Calculated properties

According to GGA-PBEsol, a (110)-oriented surface of Rb₂Se₃ (space group Cmc2₁, orthorhombic) (12.5 Å thick film) has a mean nearest-neighbour (NN) spacing of 2.784 Å, a height difference between the highest and lowest nuclei in the film of 11.51 Å and a shortest interatomic contact of 2.379 Å.
At the PBE+D3(BJ) level, a sheet of InGaSe2 (space group Cm) (2 layers) shows a mean nearest-neighbour (NN) spacing of 2.535 Å, a vertical distance between the top and bottom atoms of 13.49 Å and an average interlayer spacing of 8.172 Å.
According to rev-vdW-DF2, an isolated sheet of ClInMnP (space group R3m, rhombohedral) (2-layer) has a mean nearest-neighbour (NN) spacing of 2.552 Å, a vertical distance between the top and bottom atoms of 13.91 Å and an average interlayer spacing of 8.562 Å.
According to GGA-PBEsol, the (010) surface of Cu2NiSn (space group P21/m) (8.6 Å film) has a mean nearest-neighbour (NN) spacing of 2.551 Å, a height difference between the highest and lowest nuclei in the film of 6.873 Å and a shortest interatomic contact of 2.529 Å.